- adsorbed iron cluster of 4 atoms on clean TiC(100), lowest-energy flat-lying configuration: r2SCAN+rVV10 shortest Fe-Fe distance within the cluster 2.35 Å, shortest distance to a surface C atom 1.84 Å, net Bader charge on the cluster 0.73 e, net Hirshfeld spin moment on the cluster 11.6 μB, adhesion energy against the free cluster frozen in this shape (positive if bound) 8.75 eV
- Ti(CH3)Cp adsorbed on Si/Ti-terminated Ti5Si3(0001): optB88-vdW//rev-vdW-DF2 (remark: the same calculation in rev-vdW-DF2 missed its lab check; the program warned about an electronic state) formation energy (against Ti(s), CH4(g) and H2(g)) 3.32 eV
- Ag on Ti's site in amorphous TiB2, mean over sites: PBEsol on r2SCAN geometries (remark: not checked against measurements; a learned potential made the glass) substitution energy (against bulk Ag and bulk Ti) 3.35 eV
- Hf(NMe2)4 adsorbed on β-Si3N4(0001) with 6.0 Si-H and 6.0 NH per nm², coverage 0.67 per nm², intact: r2SCAN+rVV10 shortest bond from adsorbate Hf to surface N 3.13 Å, largest change in Hf-N bond length on adsorption 0.032 Å, largest change in C-N bond length on adsorption 0.011 Å, largest change in C-H bond length on adsorption -0.010 Å
- Pd-doped stepped Ir(211) (one dopant atom on the Ir site 0.7 Å below the surface): RPBE on rescaled rev-vdW-DF2 geometries (remark: the same calculation in rev-vdW-DF2 missed its lab check on pure metals) substitution energy (Pd taken from solid Pd, Ir returned to solid Ir) 0.00 eV, segregation energy (from the like site 4.6 Å deep, negative if this site is favored) -0.47 eV
- wurtzite BeO, boron–boron complex (B(Be)–B(Be)), global-minimum configuration found for each charge state: r2SCAN (remark: the pair may not be bound; not checked against measurements) relaxation volume (charge +2, Fermi level at the valence band top) -3.4 Å³, relaxation volume (charge +2, Fermi level at the conduction band bottom) 12.4 Å³, slope of the formation energy with tensile biaxial strain in the (001) plane (charge +2, Fermi level at the valence band top) 189 meV/%, slope of the formation energy with tensile strain under uniaxial stress along [100] (charge +2, Fermi level at the valence band top, minimum over orientations) 70 meV/%, slope of the formation energy with tensile strain under uniaxial stress along [100] (charge +2, Fermi level at the valence band top, maximum over orientations) 74 meV/%
- non-crystalline In–Ga–Zn oxide with [In]:[Ga]:[Zn] = 2:1:1, O atom (neighbours Ga at 1.89 Å (which has 3 O), Zn at 1.98 Å (4 O), In at 2.09 Å (5 O); 2.6 Å from the defect) at an O vacancy (charge 0; the missing O was bonded to 2 In and 1 Ga; nearest metals Ga at 1.6 Å, In at 1.7 Å, In at 2.2 Å, Zn at 3.8 Å and In at 3.9 Å), smeared by 1 eV, energy axis anchored to the peak position measured for ZnO: LAK with a full core hole on r2SCAN geometries (remark: not checked against measurements; a learned potential made the glass) peak cross-section of the O K-edge absorption (1st of 4 peaks) 0.67 Mb, peak cross-section of the O K-edge absorption (2nd of 4 peaks) 0.80 Mb, peak cross-section of the O K-edge absorption (3rd of 4 peaks) 0.92 Mb, peak cross-section of the O K-edge absorption (4th of 4 peaks) 0.44 Mb
- breakdown of Rh(CH2CHCH2)(CO)2* into Rh(CH2CHCH2)(CO)* and CO* on an Rh(211) surface carrying a preadsorbed O layer of 7.5 atoms per nm², lateral cell area: 1.07 nm²: rev-vdW-DF2 (remark: this method missed its lab check on clean surfaces' barriers; the layer rearranges into a higher form than its reference, and a lower one may exist; it binds differently on the clean surface) energy of the transition state less that on the clean surface, both relative to the gas 2.07 eV
- gas-phase silylation MoO2(acac)2 + SiH2Cl2 → MoO2(SiHCl2)(acac) + Hacac, Hacac: acetylacetone (enol), acac: acetylacetonate: ωB97M-V//ωB97X-D3(BJ) Eckart tunneling factor at the highest transition state (100 °C) 1, Eckart tunneling factor at the highest transition state (200 °C) 1, Eckart tunneling factor at the highest transition state (300 °C) 1, Eckart tunneling factor at the highest transition state (400 °C) 1
- greenockite (CdS), tellurium-on-sulfur substitution: r2SCAN+rVV10 with HSE06 band edges only stable charge 0.00 e
- one B atom on free-standing monolayer 1H-WSe2 with two Se vacancies, one in each face and as close as they can be: transition-state theory on RPBE-D3(0) on r2SCAN+rVV10 geometries (remark: not checked against measurements; bonds of the sheet break open; only between two bound sites, not for getting free; leaving the opening costs more; rough, by a factor of ten or more; no tunnelling) log10 of the rate of crossing the barrier through the sheet in s⁻¹ (from where it lands, 25 °C) 3.8, log10 of the rate of crossing the barrier through the sheet in s⁻¹ (from where it lands, 400 °C) 8.9
- an O vacancy holding one H in amorphous In-Hf-Zn oxide (In:Hf:Zn = 3:1:2), mean over sites, Fermi level at the conduction band minimum, against ½O2 and ½H2: r2SCAN (remark: a learned potential made the glass; not checked against measurements) formation energy (charge +1) 3.53 eV
- quartz-type GeO2, magnesium-on-germanium substitution, charge +2, spin 2, about C1 symmetry, nucleus: Ge with 4 O at 1.72 to 1.82 Å, 4.24 Å from the atom with the most spin: HSE06 (remark: a lower, rearranged state exists; the ground state is unsure; the isotropic part lacks core polarization) isotropic ⁷³Ge hyperfine coupling a 4.14 MHz, axial ⁷³Ge hyperfine coupling b (A∥ = a + 2b) 0.10 MHz
- gaseous (SiH2O)3, name: cyclotrisiloxane: binary-encounter-Bethe (BEB) theory on G0W0 levels//ωB97X-D3(BJ) (remark: not checked against measurements) total electron-impact ionization cross section at 12 eV 0.0678 Å², total electron-impact ionization cross section at 15 eV 1.20 Å², total electron-impact ionization cross section at 20 eV 4.44 Å², total electron-impact ionization cross section at 30 eV 9.43 Å², total electron-impact ionization cross section at 50 eV 13.6 Å², total electron-impact ionization cross section at 70 eV 14.6 Å²
- α-cristobalite SiO2(101) with 4.9 single silanols per nm², band of the O-H stretch of weakly hydrogen-bonded OH bonded to Mg and Si (one mode per cell) at the reacting site after the step Mg-O-H* + HfCl4 → Mg-O-HfCl3* + HCl (earlier: MgCp2 binds at O-H and loses Cp as CpH, then H2O replaces the grafted group's Cp with OH, releasing CpH), 1.6 nm² cell: r2SCAN+rVV10 (remark: not checked against measurements; the product may have lower forms) infrared intensity (per cell, field normal to the surface) 180 km/mol
- antipolar orthorhombic (Pbca) HfO2 with Sc on 6.25% of the cation sites and compensating vacancies on 1.56% of the O sites, clamped to the polar phase's (001) plane at +1% biaxial strain, in its own lowest orientation, one quasi-random Hf30Sc2O63 cell: r2SCAN (remark: not checked against measurements) energy relative to the polar Pca21 film -15.3 meV per formula unit